First-principles data

In2Al2PNSb2 (Pmm2, orthorhombic) ((1+1) SL) was studied in r2SCAN, where its E_f equals -0.14 eV/atom.
HfZrTi2Ge8 (Pmm2, orthorhombic) ((1+1) SL) was studied in r2SCAN, where its E_f equals -0.48 eV/atom.